TM run on RuAl2 (I4/mmm, tetragonal), Ni-for-Al substitution (Ni(Al)), site fraction 1/18 (remark: doubtful) finished: M_tot per cell = 0.107 μ_B, largest local spin magnetic moment μ_spin = 0.066 μ_B
HSEsol run on Sc4AsTe3 (I4/mmm, tetragonal) finished: DOS near EF (about ±0.2 eV) = 0.392 states/eV per atom
PBEsol run on Cd3SSeTe(10-10) (P6_3mc, hexagonal), d_slab = 11.3 Å finished: CBM depth below vacuum = 4.41 eV
PBEsol run on Al2TeSe4(100) (I4/m, tetragonal), d_slab = 11.2 Å finished: E_surf = 0.27 J/m2